DFT results

Within rigid-ion Morse (force field), ScZn3AlO6 (space group R3m) (biaxially strained by -1.5% in the (11-20) plane) is found to have an energy relative to the unstrained cell of 3.783 meV/atom and a mean in-plane stress, positive in tension of -3.627 GPa.
CaHgPH (space group R-3m) was studied in AM05, where its hole mass (harmonic mean over directions) equals 0.242 m_e.